DFT results

an N dangling bond (backed by two Si and one Al) with added F near the interface of Si3N4 on the polar faces of Al0.25Ga0.75N, 1.1 Å into the amorphous Si3N4 from interface 1, the metal face, (0001), of Al0.25Ga0.75N against Si3N4 | r2SCAN (remark: one site in one model; the site was built around H, so may be tight; a lower structure may be missing; the passivant doesn't stay bonded at the defect; the defect moves or rebonds away from this site; not checked against measurements) | passivation reaction energy (negative if exothermic) exchanging atoms with F2 molecules (Fermi level at mid-gap of Al0.25Ga0.75N) -1.52 eV | passivation reaction energy (negative if exothermic) from HF, releasing 1/2 H2 (Fermi level at mid-gap of Al0.25Ga0.75N) 1.30 eV
Si-site Mn at the symmetric tilt grain boundary with (114) boundary plane and [1-10] tilt axis in C11b MoSi2, area per solute atom of 0.81 nm² | RPBE (remark: not checked against measurements; the fracture surfaces are metastable) | Rice-Wang change in the work of separation per solute atom (negative if embrittling) (solute left where the cleavage finds it) 1.02 eV
rutile stannic oxide, N_O–Al_Sn pair, charge -1, spin 1/2, about C2v symmetry, nucleus: O with 3 Sn at 2.06 to 2.08 Å, 2.99 Å from the atom with the most spin, mean of 4 alike | PBEsol on HSE06 geometries | isotropic ¹⁷O hyperfine coupling a -0.89 MHz | axial ¹⁷O hyperfine coupling b (A∥ = a + 2b) -2.47 MHz | quadrupole coupling eQVzz/h of ¹⁷O 6.35 MHz | net spin on the atom (in its Voronoi cell) 0.014 electrons
intermediate of the gas-phase ligand exchange W((CH3)3CN)2(N(CH3)2)2 + BH3 → WH((CH3)3CN)2(N(CH3)2) + BH2N(CH3)2, singlet state, old and new bonds both present | PBE0-D3(BJ)//ωB97X-D3(BJ) (remark: not checked against measurements) | enthalpy at 298 K relative to the separated reactants -167.7 kJ/mol
amorphous Ga-Zn oxide (Ga:Zn = 1:1), O atom (bonded to 1 Ga and 3 Zn; 3.26 Å from the defect) at an O vacancy holding two H (charge 0; as two H on metals; the missing O was bonded to 2 Ga and 1 Zn; nearest metals Ga at 1.7 Å, Ga at 2.0 Å, Zn at 2.4 Å, Zn at 3.0 Å and Zn at 3.3 Å) | HSE06 on r2SCAN geometries (remark: such values missed their lab check; a learned potential made the glass) | quadrupole coupling C_Q of ¹⁷O -2.73 MHz
α-calcium difluoride, H_i–F_i pair, charge 0, C3v symmetry, local vibrational mode: the 3rd highest of 4 | r2SCAN | share of the mode's kinetic energy (on an F 2.32 Å from the defect's F) 0.46 | share of the mode's kinetic energy (on the defect's F) 0.34 | share of the mode's kinetic energy (on an F 2.47 Å from the defect's F, the highest in share of 3 such) 0.03 | share of the mode's kinetic energy (on an F 2.47 Å from the defect's F, the 2nd highest in share of 3 such) 0.03 | share of the mode's kinetic energy (on an F 2.47 Å from the defect's F, the 3rd highest in share of 3 such) 0.03 | share of the mode's kinetic energy (on the defect's H) 0.02
ZrO2 (polar orthorhombic, No. 29) doped with Ta on 6.25% of cation sites and N on 3.12% of anion sites, unstressed, a single quasi-random Zr30Ta2O62N2 supercell, uniform P reversal in which polar and spacer layers trade places | r2SCAN+rVV10 | mean travel of the anions relative to the cations 0.570 Å | effective charge of an anion over its travel -2.00 e
adsorbate-free Pt (111) facet, C atom (in C5MoO5; bonded to O and Mo, and to Pt of the surface; one of 3 alike) of reacted Mo(CO)6 (split into C5MoO5 (on Pt) and CO (on Pt)), adsorbed at an areal density of 0.94/nm² | PBEsol ΔSCF on r2SCAN+rVV10 geometries (remark: not checked against measurements; other products may be lower) | core-level C 1s binding-energy shift (relative to C bonded to O and Mo in gaseous hexacarbonylmolybdenum, after adding the adsorbate-free surface's work function) -2.17 eV